Computed values

When Pb3ZnSe4 [R-3m, rhombohedral] is calculated with r²SCAN, the ΔHf is -0.60 eV per atom.
We ran GGA-PBEsol on Co2Sn3 [P-3m1, trigonal] and found that its ΔHf is -0.06 eV per atom.